Compound & Symmetry & Method & Formation energy from the elements [eV/atom] \\
\hline
LiNi12B6 & R-3m & r2SCAN meta-GGA & -0.3 \\
SrP2O4F4 & P4/nbm & r2SCAN+rVV10 & -3.0 \\
half-Heusler ZrPdPb & - & r2SCAN meta-GGA & -0.6 \\
NaCaP & P-62m & r2SCAN meta-GGA & -1.0 \\
NbMo3O8 & P1 & r2SCAN meta-GGA & -2.3 \\
Gd3Ni3IrGa2 & Imma & r2SCAN meta-GGA & -0.5 \\
Rb2Ni3S4 & Fmmm & DFT (PBE) & -0.7 \\
Cs2PbTa2O7 & R-3m & r2SCAN meta-GGA & -2.4 \\
RaCuMn2O6 & Cm & r2SCAN meta-GGA & -2.0 \\
NaAlS2 & I4/mcm & r2SCAN+rVV10 & -1.4 \\
MnIr(CN)3 & Cmcm & r2SCAN meta-GGA & 0.0 \\
SrCr2S4 & Imma & r2SCAN meta-GGA & -1.4 \\
T′-Pr2CuO4 & I4/mmm & r2SCAN meta-GGA & -2.8 \\
LuMgTl & F-43m & r2SCAN meta-GGA & -0.2 \\
KGdZr4S6 & P-3m1 & r2SCAN meta-GGA & -1.8 \\
Ni2FeSe4 & C2/m & r2SCAN meta-GGA & -0.3 \\